Computed values

With r²SCAN with spin–orbit coupling + Boltzmann transport with a constant mean free path, we obtain for tetragonal SrNiSn3 (I4mm) (structure optimized with r2SCAN) (remark: the same calculation in r2SCAN missed its lab check; a component's sign depends on the scattering that is assumed) an ordinary weak-field Hall coefficient at 295 K (negative if electron-like) (field along a) of 1.64 ×10⁻¹⁰ m³/C, an ordinary weak-field Hall coefficient at 295 K (negative if electron-like) (field along c) of 0.440 ×10⁻¹⁰ m³/C and an ordinary weak-field Hall coefficient at 295 K (negative if electron-like) (averaged over directions) of 1.24 ×10⁻¹⁰ m³/C.
With DFT-r2SCAN, we obtain for migration of the ruthenium interstitial in orthorhombic HfO2 (Pca21) (path: the lowest for long-range travel along one line, charge +2) (remark: a rival form or path lies close; not checked against measurements) a lowest principal value of the saddle's elastic dipole less the ground state's orientation average (positive if it expands the crystal) of -17.5 eV, a middle principal value of the saddle's elastic dipole less the ground state's orientation average (positive if it expands the crystal) of 4.7 eV and a highest principal value of the saddle's elastic dipole less the ground state's orientation average (positive if it expands the crystal) of 23.4 eV.
Calculations on the homogeneous gas reaction MoOCl4 + H → MoOCl3 + HCl (abstraction by H) with ωB97M-V//ωB97X-D3(BJ) (remark: this method missed its lab check on transition metals' reaction enthalpies) yield a reaction enthalpy at 298 K of -252.5 kJ/mol, a Gibbs energy of reaction at 100 °C and 1 bar of -277.7 kJ/mol, a Gibbs energy of reaction at 200 °C and 1 bar of -283.8 kJ/mol, a Gibbs energy of reaction at 300 °C and 1 bar of -289.6 kJ/mol and a Gibbs energy of reaction at 400 °C and 1 bar of -295.1 kJ/mol.
Calculations on Sc-doped wurtzite AlN (33.3% of cations replaced), dopants in full columns along [0001] (monodomain state, Al32Sc16N48 cell at its equilibrium lattice parameters) with r²SCAN+rVV10 yield a piezoelectric constant d33 of 18.7 pm/V, a piezoelectric constant d31 of -6.9 pm/V, a piezoelectric constant d15 of -2.6 pm/V and a piezoelectric constant d33,f of a clamped film (along c) of 10.64 pm/V.
Calculations on a zero-bias MIM junction of FE Hf0.5Zr0.5O2(111) (Pca2_1) with Ru(0001) on both sides (6 cation planes thick, ordered alloy, at -1% biaxial strain, hcp Ru strained to fit the film, abrupt single-domain model, polarization counted from cubic fluorite) with r²SCAN+rVV10 (remark: this method missed its lab check; includes any change in the interface's bonding) yield a change in the electron barrier on polarization switching (pointing away from the electrode minus toward it) of -0.23 eV, a change in the electron barrier on polarization switching (pointing away from the electrode minus toward it, scaled to a thick film) of -0.21 eV and an effective screening length of -0.027 Å.
With r²SCAN-D4/SMD//B3LYP-D4, we obtain for the solution-phase oxidation by HO2⁻ of the Si–Ge linkage in Si(OH)3–GeH3 (a cluster mimicking SiGe, with water as solvent) (3 additional explicit water molecules, 1 M etchant, stepwise oxidation) (remark: this method missed its lab check) a Gibbs energy of the reactant complex relative to the separated reactants (25 °C) of -24.4 kJ/mol, a Gibbs energy of the first transition state relative to the separated reactants (Si-O forms, 25 °C) of 15.0 kJ/mol, a Gibbs energy of the intermediate relative to the separated reactants (adduct, 25 °C) of -4.1 kJ/mol, a Gibbs energy of the second transition state relative to the separated reactants (Ge-O forms, Si-Ge breaks, O-O breaks and H transfer, 25 °C) of -16.0 kJ/mol and a Gibbs energy of the product complex relative to the separated reactants (25 °C) of -467.3 kJ/mol.
Calculations on an Ir(Ge) center in Ge-I with r²SCAN with HSE06 band edges (remark: an unsure finite-size correction; this method missed its lab check on levels) yield a zero phonon line (hole capture at charge -1) of 0.44 eV.
Calculations on Si-terminated CoSi2(111) with one Si atom in the surface plane replaced by Sb with rev-vdW-DF2 (remark: this method missed its lab check on pure metals; the thin clean slab is slightly more stable with its upper planes slid) yield a substitution energy (Sb taken from gaseous SbH3 minus 3/2 H2, Si returned to solid Si) of -1.95 eV and a segregation energy (from the like site 6.1 Å deep, negative if this site is favored) of -2.19 eV.